Relaxed structures from a DFT study of an ordered monolayer of the thiol C2H6S (R-SH → RS* + H*, R = ethyl, H* on a surface anion) on bare AlN(10-10)

They can include metastable forms, forms that only their symmetry keeps from distorting, and reference structures, such as a clean host or a free molecule. Many lattices were held, and may come from another functional. Learned potentials proposed many of the starting structures, and made any amorphous part.

A slab (24 Al, 4 C, 12 H, 24 N and 2 S atoms), relaxed in rev-vdW-DF2 with the first 24 atoms held:
66
Lattice="-7.8182 1.4622 0 -0.3952 -5.8486 0 0 0 30" pbc="T T F"
N -2.651 -4.917 1
N -7.731 -1.993 1
N -4.993 -0.531 1
Al -6.907 -3.536 1.201
Al -4.17 -2.074 1.201
Al -1.432 -0.612 1.201
Al -1.557 -3.671 1.763
N -5.19 -3.458 1.84
N -2.452 -1.996 1.84
Al -6.638 -0.746 1.763
Al -3.9 0.716 1.763
N -7.532 0.928 1.84
N -1.293 -4.165 3.64
N -6.374 -1.241 3.64
N -3.636 0.221 3.64
Al -0.405 -5.829 3.68
Al -5.485 -2.905 3.68
Al -2.747 -1.443 3.68
Al -2.936 -4.384 4.512
N -6.57 -4.168 4.535
Al -0.198 -2.921 4.512
N -3.832 -2.706 4.535
N -1.094 -1.244 4.535
Al -5.279 0.003 4.512
N -2.674 -4.898 6.321
Al -6.845 -3.648 6.345
Al -4.118 -2.179 6.347
N -7.731 -1.967 6.322
Al -1.372 -0.721 6.347
N -5.01 -0.504 6.356
Al -1.576 -3.636 7.185
N -2.484 -1.964 7.236
N -7.529 0.945 7.225
Al -4.298 -5.112 7.263
N -5.204 -3.43 7.27
Al -6.656 -0.73 7.263
N -1.277 -4.179 8.929
Al -0.046 -0.018 9.025
Al -5.487 -2.899 9.063
Al -2.699 -1.431 9.068
N -6.393 -1.245 9.128
N -3.621 0.234 9.101
N -6.583 -4.173 9.909
Al -0.335 -2.863 9.902
N -3.805 -2.753 9.924
N -1.098 -1.218 9.896
Al -2.827 -4.389 9.954
Al -5.273 0.019 9.995
H -6.785 -3.879 10.878
H -3.979 -2.408 10.886
S -1.302 -4.052 11.83
S -4.778 -0.39 12.156
H -7.174 0.146 12.268
H -2.179 -1.866 12.391
C -1.932 -2.761 12.983
C -6.373 -0.01 13.012
H -3.944 -3.577 13.142
H -6.419 -3.735 13.357
H -1.085 -2.505 13.638
H -6.633 -0.912 13.588
C -3.113 -3.269 13.793
C -6.659 -4.646 13.928
H -7.618 -4.474 14.446
H -2.833 -4.14 14.407
H -3.48 -2.469 14.456
H -5.871 -4.791 14.683

A slab (24 Al, 4 C, 12 H, 24 N and 2 S atoms), relaxed in rev-vdW-DF2 with the first 24 atoms held:
66
Lattice="8.2133 4.3864 0 -2.3426 4.3864 0 0 0 30" pbc="T T F"
N 0.482 2.393 1
N 3.22 3.856 1
N 5.958 5.318 1
Al 1.306 0.851 1.201
Al 4.044 2.313 1.201
Al 6.782 3.775 1.201
Al -1.162 2.178 1.763
Al 1.576 3.64 1.763
N -2.057 3.853 1.84
Al 4.313 5.102 1.763
N 0.681 5.315 1.84
N 3.419 6.777 1.84
N -0.898 1.683 3.64
N 1.839 3.146 3.64
N 4.577 4.608 3.64
Al -0.01 0.019 3.68
Al 2.728 1.481 3.68
Al 5.466 2.944 3.68
Al 0.197 2.927 4.512
Al 2.935 4.389 4.512
N -0.699 4.605 4.535
Al 5.672 5.851 4.512
N 2.039 6.067 4.535
N 4.776 7.529 4.535
Al 1.359 0.744 6.335
Al 4.112 2.205 6.349
N 0.454 2.408 6.315
N 3.228 3.888 6.325
Al 6.832 3.661 6.354
N 5.94 5.344 6.364
Al 1.564 3.667 7.17
N 0.66 5.33 7.207
Al -1.169 2.204 7.252
N -2.069 3.88 7.252
Al 4.293 5.124 7.29
N 3.409 6.811 7.268
N 1.845 3.123 8.922
Al 2.788 1.497 9.019
Al 8.193 4.406 9.032
N -0.871 1.703 9.098
Al 5.41 2.891 9.107
N 4.559 4.595 9.149
Al 0.278 2.971 9.912
Al 2.813 4.395 9.919
N -0.694 4.597 9.882
N 2.02 6.032 9.916
N 4.781 7.513 9.895
Al 5.682 5.857 10.005
H -0.811 4.874 10.868
H 4.641 7.873 10.859
S 1.496 3.455 11.915
S 6.404 5.511 12.123
H 0.674 5.985 12.216
H 3.395 6.334 12.325
H 4.504 4.093 12.636
H 1.336 1.182 12.706
C 2.129 1.947 12.761
C 4.933 4.994 13.106
C 3.883 6.08 13.282
H 4.334 6.996 13.693
H 3.092 5.733 13.969
H 5.338 4.685 14.082
C 2.442 2.24 14.222
H 3.22 3.013 14.322
H 0.467 5.707 14.708
H 1.545 2.582 14.76

A slab (24 Al, 4 C, 12 H, 24 N and 2 S atoms), relaxed in rev-vdW-DF2 with the first 24 atoms held:
66
Lattice="-7.8182 1.4622 0 -0.3952 -5.8486 0 0 0 30" pbc="T T F"
N -2.651 -4.917 1
N -7.731 -1.993 1
N -4.993 -0.531 1
Al -6.907 -3.536 1.201
Al -4.17 -2.074 1.201
Al -1.432 -0.612 1.201
Al -1.557 -3.671 1.763
N -5.19 -3.458 1.84
N -2.452 -1.996 1.84
Al -6.638 -0.746 1.763
Al -3.9 0.716 1.763
N -7.532 0.928 1.84
N -1.293 -4.165 3.64
N -6.374 -1.241 3.64
N -3.636 0.221 3.64
Al -0.405 -5.829 3.68
Al -5.485 -2.905 3.68
Al -2.747 -1.443 3.68
Al -2.936 -4.384 4.512
N -6.57 -4.168 4.535
Al -0.198 -2.921 4.512
N -3.832 -2.706 4.535
N -1.094 -1.244 4.535
Al -5.279 0.003 4.512
N -2.677 -4.89 6.343
Al -6.845 -3.654 6.347
Al -4.11 -2.181 6.348
N -7.74 -1.977 6.309
Al -1.38 -0.712 6.341
N -4.998 -0.502 6.345
Al -1.556 -3.643 7.217
N -5.186 -3.435 7.239
Al -6.662 -0.73 7.222
N -7.559 0.941 7.22
Al -4.312 -5.111 7.277
N -2.468 -1.956 7.269
Al -8.174 -4.371 9.035
N -1.268 -4.167 8.986
Al -5.538 -2.927 9.038
N -6.39 -1.253 9
Al -2.735 -1.43 9.066
N -3.636 0.227 9.182
Al -2.87 -4.322 9.928
N -6.588 -4.137 9.887
N -3.839 -2.709 9.912
N -1.065 -1.294 9.938
Al -5.418 0.066 9.947
Al -7.964 -1.533 10.061
H -4.04 -2.415 10.878
H -1.165 -0.94 10.904
S -1.524 -4.244 11.859
H -5.984 -3.101 12.018
S -6.364 -0.683 12.017
C -5.775 -2.285 12.732
H -2.727 -2.302 12.684
H -4.689 -2.188 12.871
C -2.126 -3.097 13.155
H -1.221 -2.612 13.555
H -3.78 -4.344 13.83
H -7.51 -2.74 13.96
C -6.431 -2.569 14.078
C -2.899 -3.829 14.243
H -6.004 -3.486 14.515
H -2.261 -4.586 14.726
H -6.278 -1.738 14.784
H -3.244 -3.123 15.016

A slab (24 Al, 4 C, 12 H, 24 N and 2 S atoms), relaxed in rev-vdW-DF2 with the first 24 atoms held:
66
Lattice="8.2133 4.3864 0 -2.3426 4.3864 0 0 0 30" pbc="T T F"
N 0.482 2.393 1
N 3.22 3.856 1
N 5.958 5.318 1
Al 1.306 0.851 1.201
Al 4.044 2.313 1.201
Al 6.782 3.775 1.201
Al -1.162 2.178 1.763
Al 1.576 3.64 1.763
N -2.057 3.853 1.84
Al 4.313 5.102 1.763
N 0.681 5.315 1.84
N 3.419 6.777 1.84
N -0.898 1.683 3.64
N 1.839 3.146 3.64
N 4.577 4.608 3.64
Al -0.01 0.019 3.68
Al 2.728 1.481 3.68
Al 5.466 2.944 3.68
Al 0.197 2.927 4.512
Al 2.935 4.389 4.512
N -0.699 4.605 4.535
Al 5.672 5.851 4.512
N 2.039 6.067 4.535
N 4.776 7.529 4.535
Al 4.097 2.205 6.336
Al 6.852 3.666 6.349
N 3.19 3.87 6.315
N 5.968 5.349 6.323
Al 1.358 0.738 6.355
N 0.464 2.419 6.361
Al 4.304 5.127 7.167
N 3.4 6.789 7.206
Al 1.565 3.668 7.251
N -2.065 3.886 7.268
N 0.668 5.346 7.256
Al 7.032 6.584 7.291
N 4.587 4.578 8.916
Al 2.716 1.488 9.039
Al 5.53 2.953 9.018
N 1.858 3.17 9.095
N 7.293 6.054 9.147
Al 5.809 8.739 9.107
Al 3.01 4.44 9.893
N -0.692 4.589 9.899
Al 5.541 5.862 9.915
N 2.043 6.06 9.892
N 4.759 7.497 9.918
Al 0.201 2.924 10.011
H -0.821 4.949 10.865
H 1.927 6.39 10.864
S 4.353 4.594 11.817
H 7.502 4.983 11.974
S 0.799 2.518 12.164
H 3.626 6.74 12.637
C -0.481 1.33 12.768
H 2.429 5.458 12.986
C 3.502 5.711 13.009
H 6.812 6.283 12.985
H -1.416 4.407 13.777
C 0.014 0.595 14.007
H 7.453 4.282 14.368
C 4.054 5.544 14.418
H 5.13 5.768 14.459
H 0.25 1.298 14.82
H 3.903 4.516 14.783
H 3.538 6.234 15.106

A slab (16 Al, 2 C, 6 H, 16 N and 1 S atoms), relaxed in rev-vdW-DF2 with the first 16 atoms held:
41
Lattice="-5.0804 2.9243 0 -0.3952 -5.8486 0 0 0 30" pbc="T T F"
N -4.994 -0.531 1
N -2.256 0.931 1
Al -4.17 -2.074 1.201
Al -1.432 -0.612 1.201
Al -1.557 -3.671 1.763
N -2.452 -1.996 1.84
Al -3.9 0.716 1.763
N -4.794 2.39 1.84
N -1.293 -4.165 3.64
N -3.636 0.221 3.64
Al -0.405 -5.829 3.68
Al -2.747 -1.443 3.68
Al -2.936 -4.384 4.512
Al -0.198 -2.921 4.512
N -3.832 -2.706 4.535
N -1.094 -1.244 4.535
Al -1.373 -0.715 6.343
N -4.996 -0.507 6.334
N -2.279 0.956 6.33
Al -4.111 -2.191 6.354
Al -1.578 -3.631 7.194
N -4.809 2.389 7.233
N -2.465 -1.943 7.253
Al -3.907 0.73 7.268
N -1.297 -4.2 8.941
Al -5.438 -2.919 9.039
Al -2.785 -1.459 9.088
N -3.635 0.237 9.174
Al -2.919 -4.231 9.905
Al -0.265 -3.009 9.94
N -3.856 -2.679 9.908
N -1.071 -1.286 9.921
H -1.207 -0.952 10.888
S -1.407 -4.033 11.869
H -2.697 -2.011 12.174
C -2.297 -2.766 12.867
H -3.782 2.009 12.949
H -1.558 -2.3 13.538
C -3.441 -3.403 13.644
H -3.965 -2.639 14.241
H -3.083 -4.195 14.32

A slab (16 Al, 2 C, 6 H, 16 N and 1 S atoms), relaxed in rev-vdW-DF2 with the first 16 atoms held:
41
Lattice="5.4756 2.9243 0 -2.3426 4.3864 0 0 0 30" pbc="T T F"
N 0.482 2.393 1
N 3.22 3.856 1
Al 1.306 0.851 1.201
Al 4.044 2.313 1.201
Al -1.162 2.178 1.763
Al 1.576 3.64 1.763
N -2.057 3.853 1.84
N 0.681 5.315 1.84
N -0.898 1.683 3.64
N 1.839 3.146 3.64
Al -0.01 0.019 3.68
Al 2.728 1.481 3.68
Al 0.197 2.927 4.512
Al 2.935 4.389 4.512
N -0.699 4.605 4.535
N 2.039 6.067 4.535
Al 1.371 0.748 6.346
N 0.49 2.43 6.33
N 3.188 3.866 6.332
Al 4.095 2.193 6.351
Al -1.175 2.202 7.174
N -2.059 3.874 7.209
Al 1.563 3.667 7.285
N 0.655 5.343 7.277
N -0.882 1.661 8.929
Al 5.426 2.898 9.017
Al 2.795 1.497 9.115
N 1.84 3.148 9.181
Al 0.115 2.895 9.905
Al 2.988 4.504 9.919
N -0.704 4.592 9.904
N 2.071 6.066 9.917
H -0.922 4.862 10.875
S -0.822 1.834 11.839
H 3.386 6.704 12.489
H 0.383 4.463 12.687
C -1.343 3.154 13.001
C -0.162 3.971 13.511
H 3.623 5.567 13.834
H 0.557 3.339 14.055
H -0.514 4.762 14.194

A slab (16 Al, 2 C, 6 H, 16 N and 1 S atoms), relaxed in rev-vdW-DF2 with the first 16 atoms held:
41
Lattice="5.4756 2.9243 0 -2.3426 4.3864 0 0 0 30" pbc="T T F"
N 0.482 2.393 1
N 3.22 3.856 1
Al 1.306 0.851 1.201
Al 4.044 2.313 1.201
Al -1.162 2.178 1.763
Al 1.576 3.64 1.763
N -2.057 3.853 1.84
N 0.681 5.315 1.84
N -0.898 1.683 3.64
N 1.839 3.146 3.64
Al -0.01 0.019 3.68
Al 2.728 1.481 3.68
Al 0.197 2.927 4.512
Al 2.935 4.389 4.512
N -0.699 4.605 4.535
N 2.039 6.067 4.535
Al 1.364 0.742 6.345
N 0.47 2.417 6.329
N 3.206 3.88 6.339
Al 4.104 2.199 6.351
Al -1.171 2.211 7.226
Al 1.554 3.662 7.229
N -2.065 3.885 7.24
N 0.66 5.337 7.242
N -0.886 1.685 9.048
Al 5.435 2.911 9.067
N 1.838 3.129 9.056
Al 0.436 5.869 9.07
Al 2.883 4.486 9.759
N -0.692 4.587 9.881
N 2.047 6.058 9.91
Al 0.202 2.927 9.973
H -0.865 4.907 10.852
H 3.611 3.675 11.621
S 0.533 2.421 12.147
H -1.739 3.338 12.197
C 3.521 4.147 12.635
C -1.208 2.54 12.741
H 2.455 4.246 12.883
H 3.967 3.369 13.278
H -1.154 2.856 13.794

A slab (40 Al, 4 C, 12 H, 40 N and 2 S atoms), relaxed in rev-vdW-DF2 with the first 40 atoms held:
98
Lattice="-13.2937 -1.4621 0 -0.3952 -5.8486 0 0 0 30" pbc="T T F"
N -5.389 -6.379 1
N -13.207 -4.917 1
N -2.651 -4.917 1
N -10.469 -3.455 1
N -7.731 -1.993 1
Al -12.383 -6.46 1.201
Al -9.645 -4.998 1.201
Al -6.907 -3.536 1.201
Al -4.17 -2.074 1.201
Al -1.432 -0.612 1.201
N -10.665 -6.383 1.84
Al -4.295 -5.133 1.763
N -7.927 -4.92 1.84
Al -12.113 -3.671 1.763
Al -1.557 -3.671 1.763
N -5.19 -3.458 1.84
Al -9.376 -2.209 1.763
N -13.008 -1.996 1.84
N -2.452 -1.996 1.84
Al -6.638 -0.747 1.763
N -4.031 -5.627 3.64
N -11.849 -4.165 3.64
N -1.293 -4.165 3.64
N -9.112 -2.703 3.64
N -6.374 -1.241 3.64
Al -10.961 -5.829 3.68
Al -0.405 -5.829 3.68
Al -8.223 -4.367 3.68
Al -5.485 -2.905 3.68
Al -2.747 -1.443 3.68
N -12.045 -7.092 4.535
Al -5.674 -5.846 4.512
N -9.308 -5.63 4.535
Al -2.936 -4.384 4.512
N -6.57 -4.168 4.535
Al -10.754 -2.921 4.512
Al -0.198 -2.921 4.512
N -3.832 -2.706 4.535
Al -8.017 -1.459 4.512
N -1.094 -1.244 4.535
Al -12.324 -6.561 6.341
N -5.398 -6.374 6.319
N -13.225 -4.886 6.321
Al -6.852 -3.64 6.341
N -10.466 -3.433 6.329
N -7.757 -1.972 6.327
Al -9.586 -5.116 6.351
N -2.662 -4.883 6.369
Al -4.104 -2.204 6.358
Al -1.373 -0.718 6.363
Al -7.056 -6.563 7.187
N -10.679 -6.384 7.228
Al -4.322 -5.144 7.242
N -7.939 -4.872 7.249
Al -12.127 -3.627 7.187
N -5.208 -3.471 7.232
N -13.013 -1.944 7.248
Al -1.556 -3.614 7.251
Al -9.383 -2.195 7.264
N -2.472 -1.954 7.262
N -11.836 -4.196 8.931
N -6.381 -1.288 8.933
Al -10.909 -5.843 9.032
Al -5.447 -2.926 9.036
Al -0.435 -5.848 9.08
N -4.076 -5.66 9.123
Al -8.264 -4.387 9.081
N -1.248 -4.135 9.125
N -9.108 -2.691 9.164
Al -2.723 -1.471 9.154
Al -2.998 -4.279 9.733
Al -5.766 -5.938 9.932
N -9.327 -5.609 9.9
Al -13.449 -4.222 9.899
N -6.554 -4.214 9.919
Al -10.813 -3.004 9.934
N -3.85 -2.722 9.912
N -11.62 -1.281 9.914
Al -8.003 -1.315 9.899
N -1.088 -1.215 9.923
H -12.155 -6.8 10.881
H -6.692 -3.883 10.887
S -11.91 -4.038 11.859
S -6.508 -1.129 11.854
H -8.213 -4.971 12.174
H -13.201 -2.026 12.197
H -9.683 -6.839 12.882
C -7.818 -5.735 12.86
C -12.758 -2.765 12.883
H -1.337 -2.377 13.087
H -11.988 -2.282 13.505
C -8.97 -6.402 13.601
H -7.096 -5.279 13.555
C -0.557 -1.939 13.731
H -9.52 -5.656 14.197
H -8.218 -1.348 14.274
H -13.449 -4.19 14.384
H -1.038 -1.175 14.365

A slab (40 Al, 4 C, 12 H, 40 N and 2 S atoms), relaxed in rev-vdW-DF2 with the first 40 atoms held:
98
Lattice="-1.9475 10.235 0 -7.8182 1.4622 0 0 0 30" pbc="T T F"
N -2.256 0.931 1
N -7.336 3.856 1
N -4.598 5.318 1
N -1.861 6.78 1
N -6.941 9.704 1
Al -6.512 2.313 1.201
Al -3.774 3.775 1.201
Al -1.037 5.237 1.201
Al -6.117 8.161 1.201
Al -3.379 9.623 1.201
Al -1.162 2.178 1.763
N -4.794 2.39 1.84
N -2.057 3.852 1.84
Al -6.243 5.102 1.763
Al -3.505 6.564 1.763
N -7.137 6.777 1.84
N -4.399 8.239 1.84
Al -8.585 9.489 1.763
Al -5.847 10.951 1.763
N -9.48 11.163 1.84
N -0.898 1.683 3.64
N -5.979 4.608 3.64
N -3.241 6.07 3.64
N -8.321 8.994 3.64
N -5.583 10.456 3.64
Al -0.01 0.019 3.68
Al -5.09 2.944 3.68
Al -2.352 4.406 3.68
Al -7.433 7.33 3.68
Al -4.695 8.792 3.68
Al -2.541 1.465 4.512
N -6.175 1.681 4.535
N -3.437 3.143 4.535
Al -7.621 4.389 4.512
Al -4.884 5.851 4.512
N -8.517 6.067 4.535
Al -2.146 7.314 4.512
N -5.78 7.529 4.535
N -3.042 8.991 4.535
Al -7.226 10.238 4.512
N -2.236 0.961 6.329
Al -6.459 2.211 6.342
Al -3.714 3.663 6.342
N -7.367 3.878 6.335
N -4.612 5.333 6.319
Al -6.059 8.046 6.35
N -6.958 9.722 6.315
Al -0.985 5.12 6.363
N -1.88 6.806 6.367
Al -3.305 9.507 6.356
Al -3.895 0.73 7.17
N -4.8 2.397 7.222
Al -6.275 5.149 7.193
Al -3.546 6.574 7.241
N -7.166 6.82 7.235
N -4.402 8.252 7.217
Al -8.58 9.526 7.242
Al -1.17 2.2 7.289
N -2.092 3.868 7.272
N -9.476 11.209 7.272
N -5.972 4.575 8.943
N -5.544 10.44 8.917
Al -5.083 2.936 8.995
Al -2.308 4.403 9.105
N -3.3 6.031 9.126
Al -7.436 7.318 9.112
Al -4.68 8.747 9.059
N -8.299 9.024 9.104
Al -1.964 10.216 9.114
N -0.873 1.681 9.194
Al -2.218 7.411 9.726
Al -2.584 1.372 9.944
N -6.112 1.629 9.928
N -3.429 3.084 9.922
Al -7.594 4.543 9.922
Al -5.057 5.927 9.904
N -8.529 6.089 9.918
N -5.804 7.575 9.894
N -3.047 8.981 9.915
Al -7.081 10.213 9.929
H -6.234 1.959 10.899
H -3.623 3.375 10.893
S -6.044 4.707 11.827
H -4.816 8.609 11.942
S -5.757 10.835 11.922
H -6.969 6.858 12.322
H -2.892 10.112 12.512
H -1.028 3.803 12.735
C -4.923 9.393 12.705
C -6.806 5.959 12.936
C -3.587 9.799 13.307
C -8.108 5.446 13.533
H -5.623 9.041 13.479
H -6.063 6.185 13.717
H -3.134 8.938 13.827
H -1.749 0.384 14.033
H -7.958 4.512 14.097
H -8.532 6.197 14.22

A slab (40 Al, 4 C, 12 H, 40 N and 2 S atoms), relaxed in rev-vdW-DF2 with the first 40 atoms held:
98
Lattice="-1.9475 10.235 0 -7.8182 1.4622 0 0 0 30" pbc="T T F"
N -2.256 0.931 1
N -7.336 3.856 1
N -4.598 5.318 1
N -1.861 6.78 1
N -6.941 9.704 1
Al -6.512 2.313 1.201
Al -3.774 3.775 1.201
Al -1.037 5.237 1.201
Al -6.117 8.161 1.201
Al -3.379 9.623 1.201
Al -1.162 2.178 1.763
N -4.794 2.39 1.84
N -2.057 3.852 1.84
Al -6.243 5.102 1.763
Al -3.505 6.564 1.763
N -7.137 6.777 1.84
N -4.399 8.239 1.84
Al -8.585 9.489 1.763
Al -5.847 10.951 1.763
N -9.48 11.163 1.84
N -0.898 1.683 3.64
N -5.979 4.608 3.64
N -3.241 6.07 3.64
N -8.321 8.994 3.64
N -5.583 10.456 3.64
Al -0.01 0.019 3.68
Al -5.09 2.944 3.68
Al -2.352 4.406 3.68
Al -7.433 7.33 3.68
Al -4.695 8.792 3.68
Al -2.541 1.465 4.512
N -6.175 1.681 4.535
N -3.437 3.143 4.535
Al -7.621 4.389 4.512
Al -4.884 5.851 4.512
N -8.517 6.067 4.535
Al -2.146 7.314 4.512
N -5.78 7.529 4.535
N -3.042 8.991 4.535
Al -7.226 10.238 4.512
Al -6.458 2.204 6.342
N -7.358 3.875 6.316
N -4.603 5.334 6.316
Al -6.055 8.052 6.343
N -6.951 9.723 6.327
N -2.256 0.956 6.358
Al -3.708 3.654 6.352
Al -0.984 5.129 6.354
N -1.884 6.811 6.352
Al -3.314 9.505 6.362
N -4.81 2.387 7.218
Al -6.264 5.136 7.175
Al -3.537 6.568 7.246
N -7.146 6.815 7.225
Al -8.592 9.528 7.225
Al -5.862 10.959 7.225
Al -1.16 2.228 7.251
N -2.074 3.889 7.252
N -4.42 8.255 7.255
N -9.487 11.205 7.263
N -5.981 4.575 8.916
Al -5.054 2.944 9.016
N -8.299 8.998 9.041
N -0.852 1.702 9.131
Al -2.328 4.379 9.141
N -3.282 6.039 9.115
Al -7.465 7.291 9.05
Al -4.64 8.77 9.091
Al -1.984 10.228 9.101
N -5.577 10.425 9.07
Al -2.6 1.585 9.723
Al -2.189 7.394 9.742
N -6.157 1.671 9.899
N -3.457 3.132 9.886
Al -7.583 4.546 9.909
Al -4.966 5.758 9.93
N -8.514 6.093 9.914
N -5.762 7.472 9.905
N -3.025 8.967 9.926
Al -7.223 10.236 9.971
H -6.241 1.976 10.881
H -5.987 7.817 10.857
S -5.999 4.662 11.817
H -8.965 8.216 11.825
H -1.631 8.48 12.109
S -7.021 9.649 12.153
H -7.247 6.637 12.421
C -8.772 9.135 12.435
C -6.631 5.924 12.99
H -4.84 7.161 13.015
H -7.289 5.389 13.692
C -5.484 6.609 13.72
C -9.035 8.806 13.9
H -2.265 7.033 14.037
H -8.385 7.99 14.25
H -4.863 5.876 14.258
H -5.872 7.342 14.444
H -8.849 9.688 14.53
